DFT results

| Compound | System | Method | Remark | Result |
|---|---|---|---|---|
| gas-phase reaction Mo(OiPr)6 → MoH(OiPr)5 + Me2CO | - | r2SCAN-D4//PBE0-D3(BJ) | not checked against measurements | enthalpy change of the reaction at 298 K 142.1 kJ/mol |
| gas-phase reaction CH3CHCCCH2 → CH2CHCCCH2 + H | - | optB88-vdW//PBE0-D3(BJ) | - | molar reaction enthalpy at 298 K 320.7 kJ/mol |
| exchange reaction GaF3(g) + Al(CH3)2Cl(g) → GaClF2(g) + Al(CH3)2F(g) | - | ωB97M-V//ωB97X-D3(BJ) | not checked against measurements | ΔH of reaction at 298 K -57.8 kJ/mol; reaction Gibbs free energy (T = 100 °C, p = 1 bar) -62.0 kJ/mol; reaction Gibbs free energy (T = 200 °C, p = 1 bar) -63.1 kJ/mol; reaction Gibbs free energy (T = 300 °C, p = 1 bar) -64.2 kJ/mol; reaction Gibbs free energy (T = 400 °C, p = 1 bar) -65.4 kJ/mol |
| gas-phase reaction AlH2(hfac) → Al(hfac) + H2 | hfac: hexafluoroacetylacetonate | PBE0-D3(BJ) | not checked against measurements | molar reaction enthalpy at 298 K 134.6 kJ/mol; entropy of reaction at 298 K and 1 bar 124 J/(mol K) |
| the gas-phase reaction SnI4 + NH3 → SnI3(NH2) + HI | - | ωB97M-V//PBE0-D3(BJ) | not checked against measurements | enthalpy change of the reaction at 298 K 98.8 kJ/mol; G(products) − G(reactants) at 298 K and 1 bar 90 kJ/mol; G(products) − G(reactants) at 500 K and 1 bar 82 kJ/mol; G(products) − G(reactants) at 700 K and 1 bar 74 kJ/mol |
| the gas-phase reaction Hf(CH3O)(MeCp)2(CH3) + C6H5OH → Hf(OC6H5)(MeCp)2(CH3) + CH3OH | second reactant: a molecular model of a phenolic hydroxyl; surface modeled: an oxidised carbon mask, or a resist | ωB97M-V//ωB97X-D3(BJ) | not checked against measurements | ΔH of reaction at 298 K -17.9 kJ/mol; reaction Gibbs free energy (T = 100 °C, p = 1 bar) -8.5 kJ/mol; reaction Gibbs free energy (T = 200 °C, p = 1 bar) -5.4 kJ/mol; reaction Gibbs free energy (T = 300 °C, p = 1 bar) -2.2 kJ/mol; reaction Gibbs free energy (T = 400 °C, p = 1 bar) 1.1 kJ/mol |
| gas-phase reaction Ru(CH3)Cp(CO)2 → RuCp(CO)2 + CH3 | - | CCSD(T)//PBE0-D3(BJ) | not checked against measurements | molar reaction enthalpy at 298 K 239.6 kJ/mol |
| the gas-phase ligand exchange RhCl3 + AlH3 → RhHCl2 + AlH2Cl | - | PW6B95-D3(BJ)//ωB97X-D3(BJ) | not checked against measurements; a ground state's spin is unsure | ΔH of reaction at 298 K -179.7 kJ/mol |
| gas-phase formation of InCl2I and HCl from InCl3 and HI by protonolysis | - | ωB97M-V//ωB97X-D3(BJ) | - | ΔH of reaction at 298 K -29.1 kJ/mol; reaction Gibbs free energy (T = 100 °C, p = 1 bar) -31.1 kJ/mol; reaction Gibbs free energy (T = 200 °C, p = 1 bar) -31.5 kJ/mol; reaction Gibbs free energy (T = 300 °C, p = 1 bar) -31.9 kJ/mol; reaction Gibbs free energy (T = 400 °C, p = 1 bar) -32.2 kJ/mol |
| gas-phase reaction GeH3Ph → GeH2 + C6H6 | - | ωB97M(2)//PBE0-D3(BJ) | not checked against measurements | enthalpy change of the reaction at 298 K 140.3 kJ/mol |
| gas-phase reaction Si(CH3)3(N(CH3)2) + Si(O)(OSiH3)2 → Si(CH3)3(OSi(OSiH3)2(N(CH3)2)) | second reactant: a molecular model of a silanone, which is an Si=O; surface modeled: silica | ωB97M-V//ωB97X-D3(BJ) | not checked against measurements | ΔH of reaction at 298 K -334.4 kJ/mol; reaction Gibbs free energy (T = 100 °C, p = 1 bar) -263.7 kJ/mol; reaction Gibbs free energy (T = 200 °C, p = 1 bar) -244.0 kJ/mol; reaction Gibbs free energy (T = 300 °C, p = 1 bar) -224.4 kJ/mol; reaction Gibbs free energy (T = 400 °C, p = 1 bar) -204.9 kJ/mol |
| the gas-phase reaction TaCl5 + H2 → TaHCl4 + HCl | - | ωB97M(2)//PBE0-D3(BJ) | not checked against measurements | enthalpy change of the reaction at 298 K 109.1 kJ/mol |
| gas-phase reaction Fe(Me-amd)3 + H2O → Fe(OH)(Me-amd)2 + HMe-amd | Me-amd: N,N'-dimethylacetamidinato | PBE0-D3(BJ) | not checked against measurements; a ground state's spin is unsure | enthalpy change of the reaction at 298 K 6.1 kJ/mol; entropy of reaction at 298 K and 1 bar 36 J/(mol K) |
| exchange reaction NbBr5(g) + Si2H6(g) → NbHBr4(g) + SiH3SiH2Br(g) | - | CCSD(T)//ωB97X-D3(BJ) | not checked against measurements | ΔH of reaction at 298 K 13.4 kJ/mol |
| gas-phase reaction ZrBr3 → ZrBr2 + Br | - | PBE0-D3(BJ) | not checked against measurements; a ground state's spin is unsure | molar reaction enthalpy at 298 K 438.6 kJ/mol; entropy of reaction at 298 K and 1 bar 136 J/(mol K) |
| gas-phase reaction Si2Cl6 + NH3 → Si(SiCl3)Cl2(NH2) + HCl | - | ωB97M(2)//PBE0-D3(BJ) | - | enthalpy change of the reaction at 298 K 19.8 kJ/mol |